gaseous IrCl(OH)⁻, triplet, anion of: chloro(hydroxo)iridium / ωB97X-D3(BJ) / Hirshfeld charge on the Ir atom -0.27 e / Hirshfeld charge on the Cl atom -0.41 e / Hirshfeld charge on the hydroxo ligand -0.32 e / Hirshfeld spin population on the Ir atom 1.73 / Hirshfeld spin population on the Cl atom 0.13 / Hirshfeld spin population on the hydroxo ligand 0.14
gaseous IrHCl2, name: dichlorohydridoiridium / ωB97X-D3(BJ) / Hirshfeld charge on the Ir atom 0.21 e / Hirshfeld charge on the H atom 0.04 e / Hirshfeld charge on each Cl atom -0.12 e / Hirshfeld spin population on the Ir atom 1.45 / Hirshfeld spin population on the H atom -0.01 / Hirshfeld spin population on each Cl atom 0.28
gaseous IrO2H⁺, doublet, cation of: hydridodioxoiridium / ωB97X-D3(BJ) / Hirshfeld charge on the Ir atom 0.96 e / Hirshfeld charge on each O atom -0.04 e / Hirshfeld charge on the H atom 0.12 e / Hirshfeld spin population on the Ir atom 0.68 / Hirshfeld spin population on each O atom 0.15 / Hirshfeld spin population on the H atom 0.02
gaseous Ir(PF3)2⁺, singlet, cation of: bis(trifluorophosphine)iridium / ωB97X-D3(BJ) / Hirshfeld charge on the Ir atom 0.26 e / Hirshfeld charge on each trifluorophosphine ligand 0.37 e
gaseous IrOF3⁻, quartet, anion of: trifluorooxoiridium / ωB97X-D3(BJ) (remark: a ground state's spin is unsure) / Hirshfeld charge on the Ir atom 0.35 e / Hirshfeld charge on the O atom -0.36 e / least positive Hirshfeld charge on one F atom -0.39 e / most positive Hirshfeld charge on one F atom -0.30 e / Hirshfeld spin population on the Ir atom 1.86 / Hirshfeld spin population on the O atom 0.81
gaseous Ir(CO)4⁻, singlet, anion of: tetracarbonyliridium / ωB97X-D3(BJ) / Hirshfeld charge on the Ir atom -0.15 e / Hirshfeld charge on each carbonyl ligand -0.21 e
gaseous Ir(MeCp)(C2H4), name: (ethylene)(methylcyclopentadienyl)iridium / ωB97X-D3(BJ) / Hirshfeld charge on the Ir atom 0.14 e / Hirshfeld charge on the methylcyclopentadienyl ligand 0.06 e / Hirshfeld charge on the ethylene ligand -0.20 e
gaseous Ir(acac)(CO), name: (acetylacetonato)(carbonyl)iridium / ωB97X-D3(BJ) / Hirshfeld charge on the Ir atom 0.11 e / Hirshfeld charge on the acetylacetonato ligand -0.04 e / Hirshfeld charge on the carbonyl ligand -0.06 e